Simulation summary

We ran r²SCAN+rVV10 on the reaction [CHO2]* + MoO2Cl2 → Cl* + [CHO2]MoO2Cl* at a full inhibitor layer of HCOOH (bound by HCOOH → CHO2* + ½ H2; 5.6 per nm²), less one molecule per cell, on bare TiN(100) (1.78 nm² cell) and found that its Bader charge of the reacting Ti atom at the transition state is 1.89 e, its Bader charge of the reacting O atom at the transition state is -1.25 e, its Bader charge of the reacting Mo atom at the transition state is 2.37 e and its Bader charge of the reacting Cl atom at the transition state is -0.59 e.